NdPS (Pnma, no. 62), Hᵢ by r2SCAN with HSE06 band edges (remark: 4f levels left out) => (+/0) defect level above the top of the valence band 0.75 eV, donor ionization energy (+/0) 0.02 eV
Dy₃CuGeSe₇ (P6₃, no. 173), Mg_Cu by hybrid DFT (HSE06) (remark: 4f levels left out) => (+/0) defect level above the top of the valence band 2.01 eV, donor ionization energy (+/0) 0.02 eV
LiZr2(AsO4)3 (R-3c), (10-14) surface, ending in O over ZrO, from the bulk band edges by hybrid DFT (HSE06) => electron affinity (EA) 2.16 eV
Sr₂GaO₃Br (P4/nmm, no. 129) by r2SCAN+rVV10 => minimum Ga–O interatomic distance 1.87 Å, minimum Sr–O interatomic distance 2.44 Å, minimum Sr–Br interatomic distance 3.09 Å
ordered MgTe₀.₂₅Se₀.₇₅ (R3m, no. 160), V_Mg, site 3a at 0 0 0 by hybrid DFT (HSE06) (remark: further charges may be stable) => (-/2-) defect level above the top of the valence band 1.56 eV, (-/2-) defect level below the bottom of the conduction band 0.90 eV
AlVO₃ (P1̄, no. 2), (100) face, terminated by O over O and AlV by r2SCAN+U => sphere-integrated magnetisation of the outermost vanadium atoms 1.43 μB
AgZn₂AlS₄ (I4̄2m, no. 121), N_S by r2SCAN with HSE06 band edges (remark: further charges may be stable) => luminescence band width at 300 K for capture of an electron by the defect with charge 0 0.33 eV
alpha-Ta₃P, (100) face, terminated by TaP over Ta by DFT (r2SCAN) => surface energy per unit area 2.81 J/m²
Ti5Si3 (P63/mcm), dilute La solute by DFT (r2SCAN) (remark: it replaces Ti; with a chemical potential of -0.71 eV for the replaced atom) => solution energy relative to the elemental solute 1.77 eV
Nb₀.₁₂₅Zr₀.₈₇₅O₂ (P2₁/c, no. 14), random mixed crystal by DFT (r2SCAN) => volume 11.7 Å^3/atom
inverse perovskite Sc₃InN, isolated P impurity by DFT (r2SCAN) (remark: it replaces N; with a chemical potential of -4.83 eV for the replaced atom) => solution energy relative to the elemental solute -2.39 eV
Zn0.875Mg0.125V2O4 (I41/a), random alloy by hybrid DFT (HSE06) => computed band gap E_g 2.78 eV
zinc monoxide (ZnO), Cl_O–Cu_Zn complex by PBE0 => binding energy E_b for Cl_O• + Cu_Zn× → (Cl_O-Cu_Zn)• (positive means attraction) 0.34 eV
rhombohedral gallium(III) fluoride, Gaᵢ by hybrid DFT (HSE06) => (3+/+) defect level above the top of the valence band 5.47 eV, (3+/+) defect level below the bottom of the conduction band 2.27 eV
ZrCuGa₂ (P4/mmm, no. 123), (001) face, terminated by half a plane of Ga over ZrCu by DFT (r2SCAN) => Δz of surface Ga (positive away from the slab center) -0.14 Å
chromium monogermanide (CrGe) (P2₁3, no. 198), isolated Zr impurity by DFT (r2SCAN) (remark: it replaces Cr) => solution energy E_sol at solute saturation 1.08 eV, solute relaxation volume 13.5 Å³ per solute atom, solute magnetic moment 0.1 μB